{"compound": "aqueous-phase [LaF₄(H₂O)₃]−", "system": "distorted pentagonal bipyramidal, singlet", "method": "B3LYP-D4/C-PCM with no outer waters", "shortest bond length from La to F [Å]": 2.314, "longest bond length from La to F [Å]": 2.376, "shortest bond length from La to water [Å]": 2.813, "longest bond length from La to water [Å]": 2.916}
{"compound": "[LaF₃(H₂O)₅] species in an aqueous medium", "system": "distorted dodecahedral, singlet", "method": "B3LYP-D4/C-PCM with no outer waters", "shortest bond length from La to F [Å]": 2.308, "longest bond length from La to F [Å]": 2.445, "shortest bond length from La to water [Å]": 2.677, "longest bond length from La to water [Å]": 2.913}